Computed values

TaNi$_{9}$Ga$_{2}$ [P4/mmm]
functional: DFT (r2SCAN)
B$_{0}$: 216 GPa